DFT results

Crystal & Space group & Functional & Result \\
\hline
orthorhombic K2NiTe & Cmcm & derived from perturbation theory for the dielectric response (r2SCAN) & largest principal refractive index 4.56; ⟨Z*⟩(Ni) -0.66 e \\
LiOs2Be7Si2 & R3m & r2SCAN meta-GGA & ρ(300 K) for 8 nm × 8 nm wire from r2SCAN 69.8 μΩ·cm \\